Cleavage along a (111) plane decorated with Fe interstitials in cubic silicon (Si) (Fd-3m, cubic) (Fe at the cleaved surface after relaxation, Fe areal density 1.95 nm⁻², i.e. 1 per 4 in-plane primitive cells, uncharged cell, interlayer spacing 2.36 Å at the cut) was studied in DFT (r2SCAN) (remark: may depend on the slab's thickness; may be a surface state), where its ionisation potential of the surface with Fe (vacuum level minus highest occupied level) equals 4.63 eV.